Ge2SiN4 [#11] by HSE06@PBE -> calculated widest gap near the Fermi level 4.130 eV, calculated gap between filled and empty levels 4.130 eV
MgZnO2 [#123], under -1.5% of biaxial strain in the (001) plane by r2SCAN+D4 -> calculated widest gap near the Fermi level 2.428 eV, calculated gap between filled and empty levels 2.428 eV; vs experimental value: Mg0.5Zn0.5O (alloy): band gap = 4.5 eV (film, metastable solid solution)